Calculated properties

1. NbW3S6Se2 [Imm2], V substituting for W (next to 6 S), 1 in 6: vdW-DF3-opt2 density of states within about 0.4 eV of the Fermi level 0.365 states/eV per atom
2. ScHf2Ir9 [P4/mmm]: DFT (r2SCAN) lattice constant a 3.938 Å, lattice constant c 11.80 Å
3. Ca2AgGa5 [P21/m], neutral C interstitial, 32-atom cell: DFT (PBEsol) largest shift of a host atom 0.588 Å
4. YSc4In3N8 (yttrium scandium indium nitride) [Pm, no. 6], neutral N vacancy defect (v(N)) (site 2 of 8), 32-atom cell, from the pure elements: DFT (PBEsol) defect formation energy 3.15 eV